Simulation summary

- cation-ordered orthorhombic N$_2$TiZn, neutral N vacancy ($\mathrm{V_{N}}$): r²SCANh total magnetic moment change ΔM upon vacancy formation 1 Bohr magnetons
- FGdMoO$_4$ in P2$_1$/c, neutral Mo vacancy ($\mathrm{V_{Mo}}$): r2SCAN meta-GGA total magnetic moment change ΔM upon vacancy formation 2 Bohr magnetons